DFT results

| crystal | system | theory | remark | result |
|---|---|---|---|---|
| clean Pt(111) | Al atom (in CH3Al; bonded to C, and to 3 Pt of the surface) of reacted AlMe3 (split into CH3Al (on Pt) and 2 × CH3 (on Pt)), adsorbed at a surface density of 0.94 × 10¹⁴ per cm² | r²SCAN ΔSCF on r²SCAN+rVV10 geometries | its lab check passed, but had no case like this; its calibration, in a metal, may not carry over; other products may be lower | Al 2p3/2 BE (vs. E$_{F}$, one-point calibration to experiment) 72.37 eV |
| Si–O bond cleavage in Si(OH)$_{2}$F-OSi(OH)$_{3}$ (a cluster model of SiO$_{2}$) by F⁻ in aqueous solution | 4 extra explicit H2O, [etchant] = 1 M, associative pathway | B3LYP-D4/C-PCM | this method missed its lab check | Gibbs free energy rise ΔG (25 °C, between the two barrier-defining points of ωB97M-V) 56.1 kJ mol⁻¹ |
| bond-breaking step that turns adsorbed SiHI into adsorbed SiH plus iodine adatom on Co/Si-terminated CoSi$_{2}$(110) | - | harmonic transition-state theory on rev-vdW-DF2 | this method missed its lab check on barriers | base-10 logarithm of the forward reaction rate constant in s⁻¹ at 200 °C 10.9; base-10 logarithm of the forward reaction rate constant in s⁻¹ at 300 °C 11.2; base-10 logarithm of the forward reaction rate constant in s⁻¹ at 400 °C 11.4; log10 of the reverse rate coefficient in s⁻¹ per surface site at 300 °C, for unit coverages of the reacting species 5.4 |
| Si$_{2}$N$_{2}$O in non-crystalline form | reaction Si-O + CH3OH → Si-OCH3 + H-O of one molecule with one Si-O bond, for one representative 1.61 Å Si–O bond, attacked Si coordinated by 3 O and 1 N, leaving O by 2 Si, Si–O–Si angle 114° | PBE0-D3(BJ) on r²SCAN+rVV10 geometries | a learned potential made the glass | calculated E$_{g}$(Γ) before the molecule arrives 4.96 eV; calculated Γ-point band gap of the supercell in the pre-reaction complex 5.05 eV |